Calculated properties

RbRh2P2 [P4/mmm] / r2SCAN+rVV10 / mean atomic volume 19.9 Å^3/atom
tetragonal Tl4SeCl2 [I-42d, #122] / r2SCAN / ε_elec from r2SCAN 7.25
hexagonal NaSnBr3 [P6_3, #173] / r2SCAN / ε_elec from r2SCAN 4.34
β-SnS / vdW-DF3-opt2 / formation energy per atom -0.53 eV/atom; vs experimental value: SnS (Pnma): formation enthalpy = -0.518 eV/atom (298 K)
Li3Ge [P63/mmc] / r2SCAN / net magnetization 0.00 Bohr magnetons per atom
Yb2Tl [P63/mmc] / r2SCAN / formation energy per atom -0.41 eV/atom
cubic Cs2Se [Fm-3m, #225] / r2SCAN+rVV10 / net magnetization 0.00 Bohr magnetons per atom
YBe2Al3 [P6/mmm] / r2SCAN / net magnetization 0.00 Bohr magnetons per atom